Simulation summary

formula & space group & system & theory & remark & net μ$_{spin}$ per cell [μ_B] & largest atomic spin magnetic moment [μ_B] \\
\hline
tetragonal Fr2LiYAt6 & I4/mmm, no. 139 & substitutional tellurium impurity at the astatine site, 1 in 18 & r2SCAN & - & 1 & 0.470 \\
Mn$_{3}$WO$_{6}$ & R3 & Fe dopant on a Mn site (site 2 of 3), substituted fraction x = 1/12 & TASK & - & 19 & 4.561 \\
AgRhGeS$_{4}$ & Imma & Sb dopant on a S site (next to 1 Ag, 1 Ge and 2 Rh), substituted fraction x = 1/16 & r2SCAN+D3(BJ)-ATM & doubtful & 0.165 & 0.023 \\
CuZn$_{2}$WO$_{6}$ & P1 & neutral Zn monovacancy (5-fold site), cell size N$_{atoms}$ = 30 & r2SCAN+rVV10 & - & 1 & 0.669 \\
MgZn$_{7}$S$_{4}$Se$_{4}$ & P1 & neutral Zn monovacancy (site 4 of 7), cell size N$_{atoms}$ = 32 & LDA & doubtful: the moment doesn't fit the electron count, so bands are partly filled on this k-mesh & 0.565 & 0.249 \\
LaCoH$_{6}$ & R-3m & Nd dopant on a La site, substituted fraction x = 1/4 & PBEsol & - & 3 & 2.944 \\
tetragonal AgInS$_{2}$ & - & Nb dopant on an Ag site, substituted fraction x = 1/8 & r2SCAN & doubtful: the moment doesn't fit the electron count, so bands are partly filled on this k-mesh & 0.817 & 0.750 \\
2H-YCuO$_{2}$ & - & Ta dopant on an Y site, substituted fraction x = 1/8 & vdW-DF-cx & doubtful & 0.210 & 0.347 \\
Co$_{2}$TeO$_{3}$Cl$_{2}$ & - & Se dopant on an O site (site 2 of 2) in a sheet, substituted fraction x = 1/12 & LDA+U & - & 24 & 2.632 \\
Ca$_{2}$NbN$_{3}$ & Cmc2$_{1}$ & neutral H interstitial defect, cell size N$_{atoms}$ = 36 & r2SCAN+rVV10 & - & 1 & 0.176 \\
W$_{2}$MoSe$_{2}$Te$_{4}$ & P-6m2 & neutral Se monovacancy, cell size N$_{atoms}$ = 36 & rVV10 & doubtful: the moment doesn't fit the electron count, so bands are partly filled on this k-mesh & 0.507 & 0.165 \\
Ga7AlAsSb7 & R3m & neutral Al-on-Sb antisite (site 7 of 7), 48-atom cell & r2SCANh & doubtful & 0.500 & 0.027 \\
ZnGa2SnN4 & Pmm2 & neutral N interstitial, 32-atom cell & optB88-vdW & - & 0.975 & 0.372 \\
ordered Sn$_{0.1875}$Ge$_{0.6875}$Si$_{0.125}$ & P3m1 & In dopant on a Sn site (site 1 of 3), substituted fraction x = 1/9 & PBEsol & doubtful & 0.161 & 0.015 \\
Mg3NiO4 & Pm-3m & Pd substituting for Ni, 1 in 8 & optPBE-vdW & - & 0.000 & 1.274 \\
chalcopyrite MgSiP$_{2}$ & - & Mo dopant on a Si site, substituted fraction x = 1/16 & r2SCAN+rVV10 & - & 2 & 1.081 \\
Ca$_{2}$SnO$_{4}$ & Pbam & As dopant on an O site (4-fold site), substituted fraction x = 1/16 & PBEsol & - & 1 & 0.443 \\
MoBr$_{3}$ & Pmmn & neutral Br monovacancy (site 3 of 4), cell size N$_{atoms}$ = 32 & rVV10 & - & 1 & 1.858 \\
AgAlS$_{2}$ & P3m1 & Sb dopant on an Ag site, substituted fraction x = 1/9 & r2SCAN & - & 2 & 0.394 \\
B1 SrO & - & Si dopant on an O site, substituted fraction x = 1/16 & PBEsol & - & 1.999 & 0.468 \\
HgZn$_{3}$S$_{3}$Se & P3m1 & Ag dopant on a Hg site (next to 4 S), 12.5% Ag-doped & TM & doubtful: the moment doesn't fit the electron count, so bands are partly filled on this k-mesh & 0.556 & 0.082 \\
V$_{5}$S$_{8}$ & C2/m & Cr dopant on a vanadium site (site 3 of 3), substituted fraction x = 1/10 & HSE06 & doubtful & 6.33 & 2.767 \\
Rb$_{3}$RhH$_{6}$ & Fm-3m & Sr dopant on a Rb site (6-fold site), substituted fraction x = 1/12 & r2SCAN & doubtful & 0.407 & 0.039 \\
LiCrS$_{2}$ & C2/m & neutral Li interstitial, cell size N$_{atoms}$ = 32 & PBEsol & doubtful & 0.162 & 2.489 \\
In$_{6}$Ga$_{2}$PtO$_{8}$ & Fm-3m & Co dopant on an In site, substituted fraction x = 1/12 & PBEsol & - & 3.998 & 2.633 \\
WMo$_{2}$VTe$_{8}$ & P-6m2 & neutral vanadium antisite on the Te site (site 1 of 4), cell size N$_{atoms}$ = 36 & rVV10 & doubtful: the moment doesn't fit the electron count, so bands are partly filled on this k-mesh & 2.375 & 0.943 \\
orthorhombic CaGe$_{2}$O$_{5}$ & - & Au dopant on a Ge site (6-fold site), substituted fraction x = 1/8 & PBEsol & - & 1 & 0.350 \\
MnB2GeO6 & R-3 & neutral O vacancy, 40-atom cell & TASK & - & 20 & 4.676 \\
NbS3-I & P-1 & Mn substituting for Nb (site 2 of 2), 1 in 8 & r2SCAN & - & 4 & 3.853 \\
Ti$_{2}$Pd$_{2}$InSb & Fdd2 & neutral Pd antisite on the In site, cell size N$_{atoms}$ = 24 & PBEsol & doubtful & 0.318 & 0.066 \\
Ca2Nb2O7 & Fd-3m & Ag substituting for Ca, 1 in 8 & N12 & - & 0.999 & 0.388 \\
ZrPtS$_{3}$Se & P3m1 & Cl dopant on a S site (site 3 of 3), substituted fraction x = 1/12 & r2SCAN+rVV10 & doubtful & 0.333 & 0.057 \\